Calculated properties

[r2SCAN+rVV10 with HSE06 band edges] film of cubic Pt(111) on trigonal Ge₂As₂Te₅(0001) (remark: this method failed a lab check: a barrier's change between two metals on one substrate): n-type SBH = 0.232 eV, p-type SBH = 0.220 eV
[r2SCAN+rVV10 with HSE06 band edges] film of tetragonal ZrH₂(101) on tetragonal AgAlTe₂(103), fit 4 (remark: this method failed a lab check: a barrier's change between two metals on one substrate): n-type SBH = 0.960 eV, p-type SBH = 1.00 eV
[r2SCAN with HSE06 band edges] Be/CdS(101̄0) interface (remark: this method failed a lab check: a barrier's change between two contacts on one III–V crystal; this method failed a lab check: a barrier's change between two nitrides or other such compounds on Si or Ge): n-type SBH = -0.218 eV, p-type SBH = 2.38 eV
[r2SCAN+rVV10 with HSE06 band edges] film of hexagonal Ho(101̄0) on cubic NaCl(100) (remark: this method failed a lab check: a barrier's change between two metals on one substrate; 4f levels left out): n-type SBH = 0.963 eV, p-type SBH = 5.72 eV